Computed values

According to rev-vdW-DF2, CHCHCHCHCHCH adsorbed on the Ir(100) surface has a smallest bond length between C of the adsorbate and Ir of the surface of 2.04 Å and a longest carbon-carbon bond length in the adsorbate of 1.50 Å. At the r²SCAN ΔSCF on HSE06 geometries level, an N atom (bonded to 1 H at 1.01 Å and 2 Si at 1.70 Å; 3.1 Å from the defect's centre; 4.2 Å into the amorphous Si3N4 from the interface) at a Si dangling bond (backed by three N) with added Br (charge 0; 2.6 Å into the amorphous Si3N4 from the interface) in a stack of SiO₂/Si₃N₄ (remark: atoms' shifts narrowly missed their lab check; one small model of the interface) shows a ΔBE(N 1s) vs. the interior mean of defect-free amorphous Si₃N₄ of 0.13 eV. At the r²SCAN ΔSCF level, an In atom (with a share of the trapped electrons; neighbours O at 2.16, 2.20, 2.21 and 2.22 Å; nearest metal In at 2.88 Å; 1.73 Å from the defect) at an O vacancy (charge 0; the missing O was bonded to 3 In; nearest metals In at 1.6 Å, In at 1.7 Å, In at 2.0 Å and In at 3.8 Å) in a-In-Zn-O (cation ratio In:Zn = 5:1) (remark: not checked against measurements; a learned potential made the glass) shows an In 3d BE shift vs. mean In BE of the defect-free film of 0.39 eV. At the r²SCAN+rVV10 level, the band of the symmetric C-H stretch of CH3 bonded to Hf (one mode per cell) at the reacting site after the step O-H* + Hf(MeCp)2Me(OMe) → O-Hf(MeCp)2Me* + MeOH on α-cristobalite SiO2(101) with 4.9 single silanols per nm² (1.6 nm² cell) (remark: not checked against measurements; the product may have lower forms) shows an out-of-plane IR intensity per cell of 3.8 km/mol. According to DFT-r2SCAN, F_O-Lu_Hf in baddeleyite-type hafnium oxide (charge 0, on the O site with 3 Hf at 2.04 to 2.14 Å, atom: Lu with 6 O at 2.13 to 2.31 Å and 1 F at 2.22 Å, part of the defect) has a net Bader charge on Lu in the ground state of 2.22 e. At the vdW-DF2 level, TSA adsorbed on bare Ti(0001) (coverage 0.84 per nm², reacted: split into Si3NH3 (on Ti) and 6 × H (on Ti), 6 Si-H bonds opened) shows a shortest Si_ads–Ti_surf bond distance of 2.52 Å. At the ωB97M-V/C-PCM//B3LYP-D4 level, aqueous HF/H₃O⁺ cleavage of the B-N bond of the B(NH₂)(OH)-NHB(NH₂)₂ cluster, a model of boron nitride (3 further explicit waters, etchant at 1 mol/L, its parts already together, associative path) (remark: this method missed its lab check; no saddle was found, so a constrained structure stands in for it) shows a free energy of the third transition state (B-N bond breaking) with respect to the isolated reactants at 25 °C of -31.2 kJ/mol. At the DFT-r2SCAN level, W segregated at the Σ7 (321)[1̄11] symmetric tilt grain boundary in fcc Cu (most stable site, one solute atom per 0.96 nm²) shows a solute-to-nearest-Cu distance for the W solute of 2.52 Å, a net atomic charge of the W solute (Bader) of 0.64 e, a Hirshfeld magnetic moment on the W solute atom of 0.00 μ_B and a Voronoi volume of the W solute of 13.6 Å³.